Computed values

Compound & System & Theory & Remark & Result \\
\hline
a-GaZnO (Ga:Zn = 5:1) & O atom (bonded to 3 Ga; 2.74 Å from the defect) at an O vacancy with two H 2.7 and 4.2 Å away (charge +2; as one H on metal and a hydroxyl; the missing O was bonded to 3 Ga; the metals nearest to the vacant site are Ga at 2.0 Å, Ga at 2.1 Å, Ga at 2.4 Å, Ga at 2.8 Å and Ga at 3.4 Å) & LAK on r²SCAN geometries & such values missed their lab check; a learned potential made the glass & ¹⁷O C_Q 5.12 MHz \\
a-InGaO (In:Ga = 2:1) & O atom (neighbours Ga at 1.88 Å (which has 4 O), In at 2.09 Å (5 O), In at 2.13 Å (5 O); 2.59 Å from the defect) at an O vacancy (charge +2; the missing O was bonded to 4 In; nearest metals In at 2.1 Å, In at 2.2 Å, In at 2.4 Å, In at 2.7 Å and In at 3.2 Å) & HSE06 on r²SCAN geometries & such values missed their lab check; a learned potential made the glass & ¹⁷O C_Q 5.22 MHz; electric-field-gradient (EFG) asymmetry η 0.20 \\
amorphous multicomponent oxide with In, Ga and Zn cations in a mole ratio of 2:1:3 & O atom (bonded to 4 Zn; 2.57 Å from the defect) at interstitial H (charge -1; as a hydroxyl; nearest metals Zn at 2.3 Å, Zn at 2.4 Å, Ga at 2.7 Å, Zn at 2.9 Å and Ga at 3.0 Å) & HSE06 on r²SCAN geometries & such values missed their lab check; a learned potential made the glass; it may ionize in a larger cell; metals trap two of the electrons, and in HSE06 such forms are almost never as stable as charge +1 & ¹⁷O C_Q 3.18 MHz \\
amorphous In-Ga-Zn oxide (In:Ga:Zn = 2:1:1) & O atom (bonded to 1 In, 1 Ga and 1 Zn; 2.91 Å from the defect) at an O vacancy with one H 3.1 Å away (charge -1; as H on metal; the missing O was bonded to 1 Ga and 2 Zn; the metals nearest to the vacant site are Zn at 1.6 Å, Ga at 1.6 Å, Zn at 2.2 Å, Zn at 2.6 Å and In at 3.3 Å) & LAK on r²SCAN geometries & such values missed their lab check; a learned potential made the glass; the structure isn't a minimum in HSE06; it may ionize in a larger cell; metals trap two of the electrons, and in HSE06 such forms are almost never as stable as charge +1 & ¹⁷O C_Q 4.08 MHz \\
amorphous multicomponent oxide with In, Ga and Zn cations in a mole ratio of 2:1:2 & O atom (bonded to 2 In and 2 Zn; 3.02 Å from the defect) at an O vacancy with one H 2.9 Å away (charge -1; as H on metal; the missing O was bonded to 2 Ga and 1 Zn; the metals nearest to the vacant site are In at 2.1 Å, In at 2.1 Å, Zn at 2.2 Å, Zn at 3.3 Å and Ga at 3.4 Å) & LAK on r²SCAN geometries & such values missed their lab check; a learned potential made the glass; it may ionize in a larger cell; metals trap two of the electrons, and in HSE06 such forms are almost never as stable as charge +1; includes a lasting rearrangement of the glass & ¹⁷O C_Q -2.86 MHz \\
a-InZnO (In:Zn = 1:2) & O atom (bonded to 1 In and 3 Zn; 3.73 Å from the defect) at an O vacancy (charge 0; the missing O was bonded to 2 In and 1 Zn; nearest metals In at 1.6 Å, Zn at 1.6 Å, In at 2.1 Å, Zn at 2.9 Å and Zn at 3.2 Å) & r²SCAN & such values missed their lab check; a learned potential made the glass & ¹⁷O C_Q 2.78 MHz; electric-field-gradient (EFG) asymmetry η 0.83 \\
a-GaZnO (Ga:Zn = 1:1) & O atom (neighbours Ga at 1.81 Å (which has 4 O), Zn at 1.91 Å (4 O), Zn at 1.96 Å (4 O); 2.28 Å from the defect) at an O vacancy (charge +2; the missing O was bonded to 2 Ga and 1 Zn; nearest metals Ga at 2.0 Å, Ga at 2.1 Å, Zn at 2.1 Å, Ga at 2.2 Å and Ga at 3.2 Å) & HSE06 on r²SCAN geometries & such values missed their lab check; a learned potential made the glass; includes a lasting rearrangement of the glass; the sign means little, as η is near 1 & ¹⁷O C_Q 5.02 MHz; electric-field-gradient (EFG) asymmetry η 0.90 \\
a-InGaO (In:Ga = 1:1) & O atom (bonded to 1 In and 2 Ga; 3.05 Å from the defect) at interstitial H (charge -1; as a hydroxyl; nearest metals Ga at 2.6 Å, In at 2.7 Å, In at 2.9 Å, In at 2.9 Å and Ga at 2.9 Å) & HSE06 on r²SCAN geometries & such values missed their lab check; a learned potential made the glass; metals trap two of the electrons, and in HSE06 such forms are almost never as stable as charge +1 & ¹⁷O C_Q 5.17 MHz \\
a-InZnO (In:Zn = 5:1) & O atom (bonded to 2 In and 2 Zn; 3.74 Å from the defect) at interstitial H (charge +1; as a hydroxyl; nearest metals Zn at 2.4 Å, In at 2.6 Å, In at 2.7 Å, In at 2.8 Å and Zn at 2.8 Å) & LAK on r²SCAN geometries & such values missed their lab check; a learned potential made the glass & ¹⁷O C_Q -2.88 MHz \\
amorphous In-Zn oxide (In:Zn = 1:5) & O atom (bonded to 1 In and 3 Zn at 1.95 to 2.13 Å), defect-free, quenched sample 3 & r²SCAN & such values missed their lab check; a learned potential made the glass; the sign means little, as η is near 1 & ¹⁷O C_Q 3.00 MHz; electric-field-gradient (EFG) asymmetry η 0.97 \\
amorphous multicomponent oxide with In, Ga and Zn cations in a mole ratio of 1:1:4 & O atom (bonded to 2 In and 2 Zn at 1.94 to 2.20 Å), quenched sample no. 5, free of defects & HSE06 on r²SCAN geometries & such values missed their lab check; a learned potential made the glass & ¹⁷O C_Q 3.57 MHz \\
amorphous multicomponent oxide with In, Ga and Zn cations in a mole ratio of 4:1:1 & O atom (bonded to 2 In and 1 Ga at 1.84 to 2.14 Å), quenched sample no. 7, free of defects & HSE06 on r²SCAN geometries & such values missed their lab check; a learned potential made the glass & ¹⁷O C_Q 5.59 MHz \\
amorphous In-Ga oxide (In:Ga = 3:1) & O atom (bonded to 1 In and 2 Ga at 1.84 to 2.15 Å), defect-free, quenched sample 5 & r²SCAN & such values missed their lab check; a learned potential made the glass & ¹⁷O C_Q 4.89 MHz; electric-field-gradient (EFG) asymmetry η 0.77 \\
amorphous In-Ga oxide (In:Ga = 1:2) & O atom (bonded to 1 In and 3 Ga; 2.41 Å from the defect) at interstitial H (charge -1; as H on metal; nearest metals Ga at 1.7 Å, In at 1.9 Å, Ga at 3.1 Å, Ga at 3.2 Å and In at 3.2 Å) & LAK on r²SCAN geometries & such values missed their lab check; a learned potential made the glass; usually not the lowest form at this charge; includes a lasting rearrangement of the glass; the sign means little, as η is near 1 & ¹⁷O C_Q 3.19 MHz \\
amorphous multicomponent oxide with In, Ga and Zn cations in a mole ratio of 10:1:1 & O atom (bonded to 2 In and 1 Ga; 3.88 Å from the defect) at interstitial H (charge +1; as a hydroxyl; nearest metals In at 2.5 Å, In at 2.6 Å, In at 2.6 Å, In at 2.7 Å and In at 3.2 Å) & HSE06 on r²SCAN geometries & such values missed their lab check; a learned potential made the glass & ¹⁷O C_Q 4.27 MHz \\
a-InGaO (In:Ga = 1:5) & O atom (bonded to 3 Ga at 1.93 to 1.99 Å), quenched sample no. 8, free of defects & HSE06 on r²SCAN geometries & such values missed their lab check; a learned potential made the glass & ¹⁷O C_Q 4.32 MHz \\
amorphous multicomponent oxide with In, Ga and Zn cations in a mole ratio of 3:2:1 & O atom (bonded to 2 In and 1 Zn; to 2 In and 2 Zn without the defect; 2.84 Å from the defect) at interstitial H (charge +1; as a hydroxyl; nearest metals Ga at 2.4 Å, Zn at 2.4 Å, Zn at 2.6 Å, In at 2.6 Å and In at 2.7 Å) & HSE06 on r²SCAN geometries & such values missed their lab check; a learned potential made the glass & ¹⁷O C_Q 5.12 MHz \\
amorphous multicomponent oxide with In, Ga and Zn cations in a mole ratio of 3:1:1 & O atom (neighbours Ga at 1.82 Å (which has 4 O), Zn at 2.04 Å (4 O), In at 2.20 Å (6 O), In at 2.64 Å (5 O); 2.39 Å from the defect) at interstitial H (charge -1; as H on metal; nearest metals Zn at 1.9 Å, In at 1.9 Å, In at 2.1 Å, In at 3.1 Å and In at 3.2 Å) & HSE06 on r²SCAN geometries & such values missed their lab check; a learned potential made the glass; usually not the lowest form at this charge; includes a lasting rearrangement of the glass; the sign means little, as η is near 1 & ¹⁷O C_Q 2.01 MHz; electric-field-gradient (EFG) asymmetry η 0.87 \\
a-InZnO (In:Zn = 1:1) & O atom (bonded to 3 In and 1 Zn; 2.05 Å from the defect) at interstitial H (charge +1; as a hydroxyl; nearest metals In at 2.6 Å, In at 2.7 Å, In at 2.7 Å, In at 2.8 Å and In at 2.9 Å) & LAK on r²SCAN geometries & such values missed their lab check; a learned potential made the glass & ¹⁷O C_Q -2.52 MHz \\
amorphous form of Ga₂O₃ & O atom (bonded to 3 Ga; 2.52 Å from the defect) at an O vacancy (charge 0; the missing O was bonded to 3 Ga; nearest metals Ga at 1.6 Å, Ga at 1.8 Å, Ga at 2.1 Å, Ga at 3.1 Å and Ga at 3.3 Å) & LAK on r²SCAN geometries & such values missed their lab check; a learned potential made the glass & ¹⁷O C_Q 5.61 MHz \\
amorphous multicomponent oxide with In, Ga and Zn cations in a mole ratio of 1:4:1 & O atom (bonded to 1 In and 2 Ga at 1.82 to 2.21 Å), quenched sample no. 8, free of defects & r²SCAN & such values missed their lab check; a learned potential made the glass & ¹⁷O C_Q 4.92 MHz; electric-field-gradient (EFG) asymmetry η 0.64 \\
amorphous form of In₂O₃ & O atom (bonded to 4 In; 2.93 Å from the defect) at interstitial H (charge -1; as a hydroxyl; nearest metals In at 2.3 Å, In at 2.6 Å, In at 2.7 Å, In at 2.9 Å and In at 3.0 Å) & HSE06 on r²SCAN geometries & such values missed their lab check; a learned potential made the glass; metals trap two of the electrons, and in HSE06 such forms are almost never as stable as charge +1; includes a lasting rearrangement of the glass & ¹⁷O C_Q 4.85 MHz \\
amorphous multicomponent oxide with In, Ga and Zn cations in a mole ratio of 1:1:2 & O atom (bonded to 2 In and 2 Zn at 1.97 to 2.17 Å), quenched sample no. 7, free of defects & HSE06 on r²SCAN geometries & such values missed their lab check; a learned potential made the glass; the sign means little, as η is near 1 & ¹⁷O C_Q -1.65 MHz \\
a-InZnO (In:Zn = 2:1) & O atom (bonded to 3 In; 2.98 Å from the defect) at an O vacancy (charge +2; the missing O was bonded to 3 In; nearest metals In at 2.3 Å, In at 2.3 Å, In at 2.4 Å, Zn at 3.1 Å and In at 3.6 Å) & HSE06 on r²SCAN geometries & such values missed their lab check; a learned potential made the glass & ¹⁷O C_Q 6.11 MHz \\
amorphous multicomponent oxide with In, Ga and Zn cations in a mole ratio of 2:3:1 & O atom (bonded to 3 In and 1 Zn at 2.06 to 2.30 Å), quenched sample no. 8, free of defects & r²SCAN & such values missed their lab check; a learned potential made the glass & ¹⁷O C_Q -2.43 MHz; electric-field-gradient (EFG) asymmetry η 0.66 \\
a-GaZnO (Ga:Zn = 1:2) & O atom (bonded to 1 Ga and 3 Zn; 3.49 Å from the defect) at interstitial H (charge +1; as a hydroxyl; nearest metals Zn at 2.4 Å, Zn at 2.5 Å, Zn at 2.6 Å, Zn at 3.2 Å and Zn at 3.2 Å) & LAK on r²SCAN geometries & such values missed their lab check; a learned potential made the glass & ¹⁷O C_Q 2.90 MHz \\
amorphous multicomponent oxide with In, Ga and Zn cations in a mole ratio of 1:2:1 & O atom (bonded to 1 In, 1 Ga and 1 Zn; 2.84 Å from the defect) at interstitial H (charge -1; as H on metal; nearest metals Ga at 1.7 Å, In at 2.1 Å, Zn at 3.5 Å, Ga at 3.6 Å and Ga at 3.8 Å) & LAK on r²SCAN geometries & such values missed their lab check; a learned potential made the glass; usually not the lowest form at this charge; includes a lasting rearrangement of the glass & ¹⁷O C_Q 4.00 MHz \\
amorphous In-Zn oxide (In:Zn = 1:3) & O atom (bonded to 1 In and 3 Zn; 3.37 Å from the defect) at an O vacancy (charge 0; the missing O was bonded to 4 Zn; nearest metals Zn at 1.6 Å, Zn at 1.8 Å, Zn at 1.9 Å, Zn at 2.1 Å and Zn at 3.5 Å) & r²SCAN & such values missed their lab check; a learned potential made the glass & ¹⁷O C_Q 1.99 MHz; electric-field-gradient (EFG) asymmetry η 0.62 \\
a-InGaZnO₄ (cooling rate 3 K/ps) & O atom (bonded to 2 In, 1 Ga and 1 Zn; to 2 In and 1 Ga without the defect; 2.63 Å from the defect) at an O vacancy holding two H (charge 0; as two H on metals; the missing O was bonded to 2 In and 2 Zn; nearest metals In at 2.0 Å, Zn at 2.0 Å, Zn at 2.2 Å, In at 2.7 Å and Ga at 3.3 Å) & LAK on r²SCAN geometries & such values missed their lab check; a learned potential made the glass & ¹⁷O C_Q 3.44 MHz \\
amorphous multicomponent oxide with In, Ga and Zn cations in a mole ratio of 1:3:2 & O atom (bonded to 2 In and 2 Ga at 1.89 to 2.32 Å), quenched sample no. 6, free of defects & HSE06 on r²SCAN geometries & such values missed their lab check; a learned potential made the glass & ¹⁷O C_Q -3.04 MHz \\
amorphous multicomponent oxide with In, Ga and Zn cations in a mole ratio of 5:1:6 & O atom (bonded to 2 In and 1 Zn; to 3 In and 1 Zn without the defect; 2.94 Å from the defect) at an O vacancy holding one H (charge +1; as H on metal; the missing O was bonded to 1 In and 2 Zn; nearest metals Zn at 1.9 Å, Zn at 2.0 Å, In at 2.3 Å, Zn at 2.8 Å and Zn at 3.1 Å) & HSE06 on r²SCAN geometries & such values missed their lab check; a learned potential made the glass; includes a lasting rearrangement of the glass & ¹⁷O C_Q 2.46 MHz \\